Simulation summary

r2SCAN + T-matrix and Boltzmann transport run on β-Ga2O3 (space group C2/m), Nb on Ga's site, octahedral Ga site, charge +2, no free-carrier scattering, 1e20 defects/cm³, averaged over directions (remark: this method missed its lab check on dopants that give free carriers; the defect's scattering is probably a little low; probably a little high, from the phonon mesh) finished: suppression of the phonon thermal conductivity at 300 K = 19 %, thermal resistivity increment ΔW (300 K) = 13 m K/kW
HSE run on C2SiTi3 MAX phase, structure optimized with r2SCAN finished: vF (Fermi-surface average) = 6.74 ×10⁵ m/s
rev-vdW-DF2 run on loss of one H atom from adsorbed N(CH3)2 to the Al/Ni-terminated NiAl(110) surface, leaving CH3NCH2* and H* (remark: this method missed its lab check) finished: forward activation barrier from the adsorbed reactant = 0.82 eV
HISS run on a-In-Zn-O (In:Zn = 1:2) containing an H_i defect, structure 4, 156 atoms per cell, EF = EC, μ = ½E(H2) (remark: a learned potential made the glass; not checked against measurements; includes a lasting rearrangement of the glass) finished: lowest formation energy over all sites for a hydroxyl next to two trapped electrons at charge -1 = 0.20 eV
r2SCAN ΔSCF on r2SCAN+rVV10 geometries run on clean NiSi(010) (Pnma setting, b the shortest axis), surface Ni atom (bonded to 4 Si, and to Cl of the adsorbate; 0.1 Å above the adsorbate-free surface's top heavy atom; one of 2 alike) beside reacted MoCl5 (split into Cl4Mo (on Ni and Si) and Cl (on Si)), at a coverage of 0.89/nm² (remark: its lab check passed, but had no case like this; the thin slab distorts; the surface is metastable, as it has a lower form; other products may be lower) finished: Ni 2p3/2 core-level shift with respect to the substrate line = -0.94 eV, initial-state component of the Ni 2p3/2 binding energy shift with respect to the substrate line = -0.96 eV, final-state (screening) contribution to the Ni 2p3/2 binding energy shift from the substrate line = 0.02 eV
r2SCAN ΔSCF on r2SCAN+rVV10 geometries run on hydroxylated α-Al2O3(0001) slab carrying 15.3 bridging OH groups per square nanometer of surface, C atom (bonded to 2 H, O and C; one of 4 alike) of intact adsorbed Hf(OEt)4, at a coverage of 0.73/nm² (remark: its lab check passed, but had no case like this) finished: C 1s BE (vs. E_vac of the adsorbate-free surface, one-point calibration to experiment) = 290.94 eV
ωB97M-V//r2SCAN+rVV10 run on Si(nPr)Cl3 adsorbed on amorphous HfO2 with 6.7 OH per nm², coverage 0.84 × 10¹⁴ cm⁻², molecular state (remark: not checked against measurements; one small patch, and a learned potential made the glass; at best metastable, as a reacted form is lower in r2SCAN+rVV10) finished: binding energy to the surface (negative if bound) = -1.03 eV
r2SCAN ΔSCF on r2SCAN+rVV10 geometries run on hydroxylated α-cristobalite SiO2(101) (single silanols, 4.9 OH/nm²), C atom (in a molecule with no bond to the surface; bonded to 3 H and S) of intact adsorbed MeSO3H, at a coverage of 0.61/nm² (remark: its lab check passed, but had no case like this) finished: C 1s BE (vs. E_vac of the adsorbate-free surface, one-point calibration to experiment) = 291.29 eV
r2SCAN+rVV10 run on XeF2 adsorption on hydroxylated hexagonal La2O3(0001), OH coverage 10.0 nm⁻², coverage 0.83 × 10¹⁴ cm⁻², molecular state (remark: not checked against measurements; one of several forms of this termination; the surface is metastable, as it has a lower form; at best metastable, as a reacted form is lower in r2SCAN+rVV10) finished: binding energy to the surface (negative if bound) = -0.48 eV
rev-vdW-DF2//r2SCAN+rVV10 run on amorphous Si3N4 with 4.3×10¹⁴ cm⁻² NH2 and 4.3×10¹⁴ cm⁻² NH, reaction Ru(chd)(CO)3 → RuC9H8O3(NH2)* (in which the surface's Si-N bond parts, with what it took from the surface in brackets; Ru(chd)(CO)3 = tricarbonyl(1,3-cyclohexadiene)ruthenium), 1.16 nm² of surface per supercell (remark: not checked against measurements; its edge-sharing tetrahedra may be unusually reactive; one patch of a glass that a learned potential made; the slab has a lower form) finished: adsorbed-product state energy with respect to the isolated reactants = -0.44 eV
r2SCAN + harmonic transition-state theory run on a Si dangling bond (backed by three Si) near the interface of Al2O3 on Si(001), 0.9 Å into the Si from interface 1, the upper (001) face of Si against Al2O3, total charge 0, reaction: Si-H + H′2 → Si-H′ + HH′ (remark: one path at one site in one model; more than one step, with one saddle converged; only H's modes are counted; no tunnelling; the same calculation in HSE06 missed its lab check) finished: kf,H/kf,D at 125 °C = 2.9, kf,H/kf,D at 400 °C = 2.4, kr,H/kr,D at 125 °C = 2.9, kr,H/kr,D at 400 °C = 2.4
scalar-relativistic MP2 run on isolated system of one neutral boron atom and one neutral tin atom, lowest potential curve found, separated-atom asymptote set to zero (remark: not checked against measurements) finished: V(r = 0.4 Å) = 993.3 eV, V(r = 0.45 Å) = 736.7 eV, V(r = 0.5 Å) = 556.9 eV, V(r = 0.6 Å) = 320.4 eV, V(r = 0.7 Å) = 187.7 eV, V(r = 0.8 Å) = 113.9 eV
r²SCAN run on non-crystalline In–Ga–Zn oxide with [In]:[Ga]:[Zn] = 2:2:1, O atom (bonded to 4 In at 2.09 to 2.39 Å), defect-free quenched configuration #7 (remark: such values missed their lab check; a learned potential made the glass) finished: ¹⁷O NMR quadrupolar coupling parameter C_Q = -1.08 MHz, EFG asymmetry parameter η = 0.23
DFT-LDA run on polar orthorhombic ZrO2 (space group Pca2_1) with 6.25% of the cations replaced by Ga and 6.25% by Nb, zero pressure, single Zr28Ga2Nb2O64 SQS realization, uniform (no nucleation or domain walls) switching through the tetragonal phase (remark: not checked against measurements) finished: transition-state energy for polarization switching, relative to the initial polar state = 22.9 meV per formula unit, reaction energy of polarization switching, E_final − E_initial, without dopant rearrangement = 3.1 meV per formula unit, half the switched polarization along c = 52.6 μC/cm²
r²SCAN run on wurtzite ZnO (space group P63mc), Ga on Zn's site, charge +1 (remark: such values missed their lab check, which had only other elements) finished: Zn 2p ΔBE (initial state, defective minus perfect crystal, 6-atom average at 3.2 Å from the defect center) = 0.53 eV, Zn 2p ΔBE (initial state, defective minus perfect crystal, 6-atom average at 3.3 Å from the defect center) = 0.53 eV
GGA-PBEsol run on rutile TiO2/SnO2 (110) superlattice, P2/m, 2:1 cation planes per period, zero-stress geometry, ideal rutile frame with a ≤ b, monodomain, fixed strain, 0 K (remark: the same calculation in r2SCAN+rVV10 missed its lab check; the rutile cell can't hold a distortion that may lower it; undoped rutile TiO2 comes out much too soft) finished: minimum eigenvalue of the total (electronic + ionic) dielectric tensor = 20.4, second-largest principal static dielectric constant = 36.2, ε_static (largest eigenvalue) = 366